Simulation summary

The reaction N-Hf(NH2)(NEtMe)2* + NH3 → N-Hf(NH2)2(NEtMe)* + HNEtMe (co-reactant's ligand exchange; following N-H* + Hf(NEtMe)4 → N-Hf(NEtMe)3* + HNEtMe and then N-Hf(NEtMe)3* + NH3 → N-Hf(NH2)(NEtMe)2* + HNEtMe; the grafted Hf is bonded to one NH and one NH2 of the surface) on beta-Si3N4 (0001) surface, 6.0 NH2/nm² + 6.0 NH/nm² (1.50 nm² cell) was studied in transition-state theory on HSE06-D3(BJ)//r²SCAN+rVV10 (remark: r2SCAN+rVV10 missed its lab check on barriers; the products lie above the transition state), where its lg(r/s⁻¹) per free surface site, gas → TS, 1 Torr, 100 °C equals -1.1, its lg(r/s⁻¹) per free surface site, gas → TS, 1 Torr, 200 °C equals -0.4, its lg(r/s⁻¹) per free surface site, gas → TS, 1 Torr, 300 °C equals 0.0, its lg(r/s⁻¹) per free surface site, gas → TS, 1 Torr, 400 °C equals 0.4, its log₁₀ of the first-order rate constant for reaction from the adsorbed state, in s⁻¹, at 100 °C equals 2.3 and its log₁₀ of the first-order rate constant for reaction from the adsorbed state, in s⁻¹, at 200 °C equals 4.4.
the As + Pt system (two neutral atoms in free space) (lowest electronic state found, spin-unrestricted) was studied in scalar-relativistic r²SCAN, where its number of unpaired electrons (nα − nβ) at r = 1.4 Å equals 1, its number of unpaired electrons (nα − nβ) at r = 1.5 Å equals 1, its number of unpaired electrons (nα − nβ) at r = 1.6 Å equals 1, its number of unpaired electrons (nα − nβ) at r = 1.8 Å equals 1 and its number of unpaired electrons (nα − nβ) at r = 2 Å equals 1.